Calculated properties

β-InSe by r2SCAN+rVV10 → hole mass (harmonic mean over directions) 0.220 m_e; vs lab value: InSe (hexagonal): hole mass 0.5 m_e (in the basal plane)